pseudobrookite-type Ga₂TiO₅ / HSEsol / volume per atom: 10.8 Å^3/atom
Bi2GeTe4 (space group R-3m) / r2SCAN+rVV10 with the gap of HSE06, with independent particles / 193 nm k value of the film: 1.10 / Re(ñ) of the film at 193 nm: 1.17
Ti₄CrGe₃ (space group P-31m) / r2SCAN meta-GGA / magnetic moment per atom: 0.09 μB/atom
Li₃AgGe (space group Cmcm) / r2SCAN+rVV10 / magnetic moment per atom: 0.00 μB/atom
Sr₂CuSi₃(010) (space group Fmmm) / r2SCAN meta-GGA / electron work function: 2.26 eV
orthorhombic BeSiN₂ / Boltzmann equation in r2SCAN / wave-like tunneling fraction of the lattice thermal conductivity at 300 K calculated with r2SCAN: 0.16 % / ratio of κ_L in the most conductive direction to that in the least conductive at 300 K (Boltzmann transport, r²SCAN): 1.04 / minimum principal component of κ_ph(300 K) from the BTE at the r²SCAN level: 140.83 W/mK / mean phonon Γ/ω (r2SCAN, 300 K): 0.2 % / average κ_L at 300 K (BTE, r2SCAN): 144.46 W/mK
Y2Mn2O7 (space group Fd-3m) / Boltzmann equation in r2SCAN / r2SCAN BTE coherent share of κ_lat at 300 K: 12.27 % / mean ratio of phonon line width to phonon frequency at 300 K (DFT-BTE, r2SCAN): 2.61 %
MgHg2Te3 (space group Cc) / ensemble Monte Carlo (on r2SCAN's valleys corrected by HSE06) / electron v_avg from x = 0 to 50 nm under an applied field of 100 kV/cm: 4.47 10⁷ cm/s / electron drift velocity under an applied field of 100 kV/cm: 0.46 10⁷ cm/s
KSrNb₂O₆ (space group P4/mmm) / r2SCAN meta-GGA / modulus of rigidity (G): 110 GPa / tensile modulus: 278 GPa
LiCaP (space group Pnma), (210) surface / r2SCAN meta-GGA / IP: 4.25 eV
In₂TeO₆ (space group P321) / r2SCAN, for one domain at 0 K / absolute value of the piezoelectric charge constant d_33 along the c axis: 0.0 pC/N
Li₂MgTiO₄ (space group C2) / HSE06 hybrid DFT / E_form: -2.74 eV per atom
LaRhSe₃ (space group Pnma) / phonons at Γ and the response to a field (r2SCAN+rVV10) / DC dielectric constant specified in the AMSET settings: 27.1 / effective polar-optical-phonon (POP) energy: 17 meV
Ca₂TmNbO₆(100) (space group Imm2) / r2SCAN meta-GGA (remark: perhaps lowered by a distortion) / surface energy σ: 0.93 J m⁻²
Ag₆Zn₇(10-14) (space group R-3m) / r2SCAN meta-GGA / electron work function: 4.26 eV
zinc-blende MgSe / r2SCAN meta-GGA / electron effective mass in the lightest direction: 0.22 m_0 / electron effective mass in the heaviest direction: 0.22 m_0 / vertical energy gap from the conduction band edge to the next band up: 4.46 eV / closest approach in energy of the next band to the lowest conduction band in the vicinity of the CBM: 4.29 eV / abs(E_c↑ − E_c↓): 0.00 eV / hole effective mass in the lightest direction: 1.31 m_0
YCu₂Ge₂ (space group I4/mmm) / r2SCAN meta-GGA / hyperbolic bandwidth: 0.00 eV / C*_ab: 4 / lightness in CIE L*a*b* colour space: 74 / colour coordinate a*: 4 / colour coordinate b*: -1 / plasma energy (minimum over polarisation directions): 4.52 eV
Mg₂VCl₆ (space group C2/m) / r2SCAN+U+rVV10 / largest atomic magnetic moment: 2.49 μ_B / saturation magnetization: 0.00 T / E(lowest non-FM order) − E(FM): -14 meV per magnetic atom
Hf₂NbIn(110) (space group Cmcm) / r2SCAN+rVV10 / electron work function: 4.14 eV
Ag₂CdZn (space group P4/mmm) / r2SCAN, from the Fermi surface / average plasma frequency: 8.51 eV
chalcopyrite AgAlSe2 (space group I-42d) / r2SCAN with spin-orbit coupling / r2SCAN overall share of valence-band-edge spins along a single axis: 50 % / r2SCAN spin splitting at the conduction band minimum: 0.000 meV / coefficient of the k-linear term in the conduction-band-edge spin splitting calculated with r2SCAN: 0.03 eV Å / Rashba-like share of the spin pattern at the bottom of the conduction band (r2SCAN meta-GGA): 0.00 % / valley splitting energy at the top of the valence band with the r2SCAN meta-GGA: 0.000 meV
MgRhBi (space group Cmcm) / r2SCAN+rVV10 / bulk modulus: 97 GPa
Sr₂MnMoO₆(10-1) (space group P2₁/c) / r2SCAN+U / surface energy σ: 1.06 J m⁻²
SrNiAl₄ (space group Pmma) / DFT (PBEsol) / bulk resistivity at room temperature: 26.9 uOhm cm
Zr₅Rh₂ (space group C2/c) / r2SCAN meta-GGA / plasma frequency anisotropy ω_p,mid/ω_p,max along the principal axes: 0.90 / fraction of incident solar radiation absorbed by a flat surface: 40 % / T_vis (daylight, 200 nm thick film): 0.00 % / −ε_1/ε_2 at 555 nm: 0.06 / R at 555 nm: 55 % / reflectance contrast between polarisations at 555 nm: 6 points
AgCdGaTe3 (space group C2221) / HSE06 hybrid DFT / calculated smallest direct gap: 1.22 eV / density ρ: 5.76 g/cm³ / energy relative to competing phases: 8 meV/atom
NaBeAs (space group P6₃/mmc) / HSE06 hybrid DFT / calculated band gap: 1.96 eV
BaCd (space group Pm-3m) / r2SCAN meta-GGA / modulus of rigidity (G): 13 GPa / tensile modulus: 34 GPa
Ti3B3N (space group Cmcm) / r2SCAN meta-GGA / ħω_p (r²SCAN): 3.00 eV / 300 K resistivity of 8-nm-wide square nanowires calculated with the r²SCAN functional: 51.6 uOhm cm / r2SCAN electron-phonon resistivity at 77 K in the Ziman approximation: 2.55 uOhm cm / Drude relaxation time at 300 K (r2SCAN): 14.6 fs / phonon-limited (1/ρ)(dρ/dT) at T = 300 K from r2SCAN: 0.455 % per K / maximum-to-minimum directional resistivity ratio: 1.46
C₂N₂ (space group Pbca) / HSE06 hybrid DFT / calculated smallest direct gap: 6.23 eV
La₂SiO₅ (space group C2/c) / r2SCAN+rVV10 / magnetic moment per atom: 0.00 μB/atom
BaLaBi (space group I4/mmm) / r2SCAN meta-GGA / modulus of rigidity (G): 16 GPa / tensile modulus: 42 GPa